Simulation summary

Compound; Space group; Case; Theory; Remark; Result; expt.
La2NiSb; Pnma; uniaxially strained by +2% along [001], zero transverse strain; DFT (PBEsol); -; "N(E) within ~0.4 eV of EF 0.846 states/eV per atom; ΔE vs. the undeformed cell 2.439 meV/atom; uniaxial stress (tension positive) 1.419 GPa"; -
Zr4RhGa; P4/mcc; -; vdW-DF; -; N(E) within ~0.4 eV of EF 1.230 states/eV per atom; -
MnCoPd2Cu8; I4mm; fixed MnCoPd2Ni8 cell; hybrid DFT (HSE06); -; "N(E) within ~0.4 eV of EF 0.262 states/eV per atom; spin polarization P close to the Fermi level -19.19 %; highest spin moment of any atom 4.095 μ_B"; -
NbMoWReSe8; Pmm2; (010) in-plane biaxial strain of +1.5%; DFT (LDA); -; N(E) within ~0.4 eV of EF 0.409 states/eV per atom; -
Mg4Rh8Al3Si; Pm-3m; -; hybrid DFT (HSE06); doubtful; N(E) within ~0.4 eV of EF 0.211 states/eV per atom; -
ThMn2Si2; I4/mmm; collinear up-up-down state; DFT (r2SCAN); -; "N(E) within ~0.4 eV of EF 0.485 states/eV per atom; spin polarization P close to the Fermi level -2.67 %; highest spin moment of any atom 2.304 μ_B"; ThMn2Si2 (tetragonal, I4/mmm): ordered moment 1.75 μB (for Mn)
Fe13Ge3; Pm-3m; under uniaxial strain of +1.5% in the [110] direction; DFT (r2SCAN); -; "N(E) within ~0.4 eV of EF 0.629 states/eV per atom; spin polarization P close to the Fermi level -44.09 %; highest spin moment of any atom 2.889 μ_B; ΔE vs. the undeformed cell -0.072 meV/atom; uniaxial stress (tension positive) 0.692 GPa"; -
TaGe2; Pnma; uniaxially strained by +1.5% along [100], zero transverse strain; DFT (PBEsol); -; "N(E) within ~0.4 eV of EF 0.469 states/eV per atom; ΔE vs. the undeformed cell 2.967 meV/atom; uniaxial stress (tension positive) 3.924 GPa"; -
ordered In4PbAs0.5P1.5; Pm; -; r2SCAN+rVV10; -; N(E) within ~0.4 eV of EF 0.282 states/eV per atom; -
Cd3Y4Fe2; P2/m; no spin; HISS; -; N(E) within ~0.4 eV of EF 0.466 states/eV per atom; -
TaNb6Co6; R-3m; (10-10) in-plane biaxial strain of +1.5%; DFT (PBEsol); -; "N(E) within ~0.4 eV of EF 1.114 states/eV per atom; ΔE vs. the undeformed cell 7.977 meV/atom; average in-plane stress (tensile positive) 6.254 GPa"; -
BaSrHgGe; P42/mmc; -; AM05; -; N(E) within ~0.4 eV of EF 0.498 states/eV per atom; -
TiCoNiAl; P42/mmc; -; HISS; -; N(E) within ~0.4 eV of EF 0.456 states/eV per atom; -
TaMo3Se6Te2; Cm; +2% uniaxial strain along [100]; r2SCAN-L; -; N(E) within ~0.4 eV of EF 0.397 states/eV per atom; -
RuAl2; Pnma; -; hybrid DFT (HSE06); -; "N(E) within ~0.4 eV of EF 0.311 states/eV per atom; Voigt–Reuss–Hill shear modulus 93.03 GPa; Hill-averaged Young's modulus 238.1 GPa; energy relative to the Fddd phase 112.5 meV/atom; ν (Hill average) 0.280; polycrystalline longitudinal elastic wave velocity vl 6.981 km s⁻¹"; -
Ti4CoNiAl5; Pm; -3% biaxial (010) strain at constant perpendicular cell length; BLYP; -; N(E) within ~0.4 eV of EF 0.599 states/eV per atom; -
ordered MoVS0.5Te3.5; P3m1; under uniaxial strain of +1% in the [0001] direction; TASK; -; "N(E) within ~0.4 eV of EF 0.312 states/eV per atom; spin polarization P close to the Fermi level 25.22 %; highest spin moment of any atom 1.656 μ_B"; -
PdAgB2F8; P-3m1; -; mBEEF; -; N(E) within ~0.4 eV of EF 0.487 states/eV per atom; -
Pt5Cu7; Cmmm; -; DFT (LDA); -; N(E) within ~0.4 eV of EF 0.628 states/eV per atom; -
MoMn3Pd12; P4/mmm; at 6 GPa; DFT (PBEsol); -; "N(E) within ~0.4 eV of EF 0.862 states/eV per atom; spin polarization P close to the Fermi level 22.44 %; highest spin moment of any atom 3.736 μ_B"; -
Mn3Cr5Fe3Si5; R3m; (0001) in-plane biaxial strain of +3%; DFT (PBEsol); doubtful: the cells may be in different spin or electronic states, so their differences needn't come from the stated change; N(E) within ~0.4 eV of EF 0.892 states/eV per atom; -
W5MoN6; P3m1; (0001) in-plane biaxial strain of +1%; r2SCAN+SOC; -; N(E) within ~0.4 eV of EF 0.652 states/eV per atom; -
AuNiF6; P3; -; MS0; -; "N(E) within ~0.4 eV of EF 0.305 states/eV per atom; spin polarization P close to the Fermi level -7.31 %; highest spin moment of any atom 1.560 μ_B"; -
Ti2Se3Te; P-6m2; -1.2% uniaxial strain along [0001]; rSCAN; -; N(E) within ~0.4 eV of EF 0.557 states/eV per atom; -
Pt2PdNi4; R3m; ferromagnetic order; BEEF-vdW; -; "N(E) within ~0.4 eV of EF 1.409 states/eV per atom; spin polarization P close to the Fermi level -57.35 %; highest spin moment of any atom 0.804 μ_B"; -
Co3BiO8; R-3m; under 20 GPa pressure; v2-sregTM; -; "N(E) within ~0.4 eV of EF 0.576 states/eV per atom; spin polarization P close to the Fermi level -73.21 %; highest spin moment of any atom 0.482 μ_B"; -
MnCo3Al2; P-3m1; under uniaxial strain of +3% in the [0001] direction; AM05; -; "N(E) within ~0.4 eV of EF 0.676 states/eV per atom; spin polarization P close to the Fermi level 51.08 %; highest spin moment of any atom 2.592 μ_B"; -
TaNb2Ni2Al7; Cm; under 4 GPa pressure; hybrid DFT (HSE06); -; N(E) within ~0.4 eV of EF 0.367 states/eV per atom; -
AgRu2Al3In; Amm2; (001) in-plane biaxial strain of +2.4%; DFT (r2SCAN); -; "N(E) within ~0.4 eV of EF 0.387 states/eV per atom; ΔE vs. the undeformed cell 9.623 meV/atom; average in-plane stress (tensile positive) 4.312 GPa"; -
MnFe11Ir4; Pm-3m; (001) in-plane biaxial strain of +1.6%; r2SCAN+rVV10; -; "N(E) within ~0.4 eV of EF 0.581 states/eV per atom; spin polarization P close to the Fermi level -40.22 %; highest spin moment of any atom 3.568 μ_B"; -
Au2ZnGa3; P42/mcm; -; hybrid DFT (HSE06); -; N(E) within ~0.4 eV of EF 0.319 states/eV per atom; -
La3Mn2O7; I4/mmm; -; hybrid DFT (HSE06); -; "N(E) within ~0.4 eV of EF 0.071 states/eV per atom; spin polarization P close to the Fermi level 82.03 %"; -